Simulation summary

At the r²SCAN+rVV10 with HSE06 band edges level, the InP(110)/TiO2(110) (P42/mnm) interface shows a valence-band edge of InP above that of TiO2 of 1.52 eV and a conduction-band edge of InP above that of TiO2 of -0.47 eV.